DFT results

* amorphous ternary oxide containing indium and zinc in a mole ratio of 1 to 3, Zn atom (bonded to 4 O; 3.45 Å from the defect) at an O vacancy (charge 0; the missing O was bonded to 2 In and 1 Zn; nearest metals Zn at 1.2 Å, In at 1.9 Å, In at 2.1 Å, Zn at 3.2 Å and Zn at 3.4 Å): DFT (r2SCAN) (remark: such values missed their lab check; a learned potential made the glass) ⁶⁷Zn NQCC (C_Q) 12.3 MHz, quadrupole asymmetry parameter η 0.73